formula, case, theory, sorption selectivity
GeO2-STF at T = 395 K and P = 8 bar, "binary SF6/N2, y_SF6 = 10%", VASP (PBE-TS), 561